Simulation summary

Task: estimate the PBEsol result for GeSiO4 (C2).
Answer: cell parameter a 5.116 Å, lattice constant b 8.684 Å, cell parameter along the c axis 8.467 Å and β angle of the conventional unit cell 93.35 °